Calculations on aluminum niobate in P2_12_12, no. 18 (+0.5% biaxial strain in the (100) plane) with vdW-DF-cx yield a V/N of 10.3 Å3/atom.